{"formula": "Pt2Al intermetallic", "sg": "Pmma, No. 51", "case": "+1.5% biaxial strain in the (001) plane", "xc": "r2SCAN", "calculated band gap [eV]": 0.0}
{"formula": "lead tin cadmium sulfide (Pb3Sn2CdS6)", "sg": "C2/m, No. 12", "xc": "PBEsol0", "calculated band gap [eV]": 1.0}